TiCo2CuAlGa in Pmm2, Pmm2 ordering, 50% unlike pairs by LDA -> density of states within about 0.4 eV of the Fermi level 0.587 states/eV per atom